Computed values

Calculations on the Σ11 (332)[1-10] symmetric tilt grain boundary in diamond-cubic C with PBEsol (remark: not checked against measurements; the work of separation may be too high; may not be converged) yield a work of separation of 7.45 J m-2. Calculations on 6.9 Cl atoms per nm² between two hcp Ru(10-10) crystals (listed in order from bottom to top, close-packed rows aligned in plane) with RPBE (remark: the same calculation in r2SCAN missed its lab check; an idealized interface) yield a work of separation along the weakest cleavage plane of 1.00 J m-2. With PBEsol, we obtain for the Σ51 (117)[1-10] symmetric tilt grain boundary in CsCl-type IrAl (remark: not checked against measurements) a work of separation of 4.31 J m-2. With r2SCAN, we obtain for the (4-21) symmetric tilt boundary in a Σ21 [11-2] bicrystal of fcc Ag (remark: not checked against measurements) a work of separation of 1.70 J m-2. Calculations on the boundary of a (42-61) twin in WC (structure type WC) with r2SCAN (remark: not checked against measurements; a lower structure may exist; may not be converged) yield a work of separation of 4.19 J m-2. With RPBE, we obtain for the C11b MoSi2(110) / 7.1 Cl atoms per nm² / C11b MoSi2(110) junction (listed from the bottom up, close-packed rows parallel) (remark: the same calculation in r2SCAN missed its lab check; an idealized interface; a small or negative work is unsure) a work of separation along the weakest cleavage plane of 0.14 J m-2. With PBEsol, we obtain for the Σ3 (77-2)/(1 1 10) [1-10] asymmetric tilt GB in bcc W (remark: not checked against measurements) a work of separation of 6.21 J m-2. Calculations on the Σ3 (77-8)/(-1-14) [1-10] asymmetric tilt GB in bcc Mo with PBEsol (remark: not checked against measurements) yield a work of separation of 5.90 J m-2. Calculations on Σ3 (112)[1-10] STGB in fcc Au with PBEsol (remark: not checked against measurements) yield a work of separation of 2.01 J m-2. With r2SCAN, we obtain for the Σ53 (6-41)[11-2] symmetric tilt grain boundary in fcc Rh (remark: not checked against measurements) a work of separation of 4.00 J m-2. With RPBE, we obtain for the (40-43) twin boundary in MoP of WC structure type (remark: not checked against measurements) a work of separation of 2.11 J m-2. Calculations on the Σ43 (335)[1-10] symmetric tilt grain boundary in rock-salt TiN with RPBE (remark: not checked against measurements) yield a work of separation of 2.75 J m-2.